{"formula": "gaseous SiF2ClI", "case": "name: chlorodifluoroiodosilane", "xc": "ωB97X-D3(BJ)", "angle F-Si-I [°]": 110}